crystal	case	method	remark	result
gas-phase ion-pair formation e⁻ + SiMe3(hfac) → SiMe3⁺ + hfac⁻ + e⁻	hfac: hexafluoroacetylacetonato	r2SCAN-D4//ωB97X-D3(BJ)	not checked against measurements	thermochemical threshold energy at 0 K 6.63 eV
the aqueous cleavage of the Si-O bond of Si(OH)3-OAs(OH)2 (a cluster model of arsenic-doped oxide) by H2F3⁻	3 further explicit waters, etchant at 1 mol/L, associative path	ωB97M-V/SMD//B3LYP-D4	this method missed its lab check	electronic energy of the product complex relative to the separated reactants -81.8 kJ/mol